{"formula": "SiH(NMe2)3 adsorbed on bare Si(100), with buckled dimers (p(2×2))", "case": "coverage 0.85 per nm², reacted: split into SiC4H13N2 (on Si) and C2H6N (on Si), 1 Si-N bond opened", "xc": "ωB97M-V//r²SCAN+rVV10", "remark": "the same calculation in r2SCAN+rVV10 missed its lab check; other products may be lower", "reactive adsorption energy from the gas (negative if exothermic) [eV]": -3.53}
{"formula": "amorphous In-Ga-Zn-O (In:Ga:Zn = 10:1:1)", "case": "O atom (bonded to 3 In and 1 Zn; 3.14 Å from the defect) at an O vacancy holding one H (charge +1; as H on metal; the missing O was bonded to 4 In; nearest metals In at 2.2 Å, In at 2.2 Å, In at 2.5 Å, In at 3.1 Å and Zn at 3.4 Å)", "xc": "r2SCAN", "remark": "such values missed their lab check; a learned potential made the glass", "quadrupole coupling C_Q of ¹⁷O [MHz]": 2.06, "field-gradient asymmetry η": 0.79}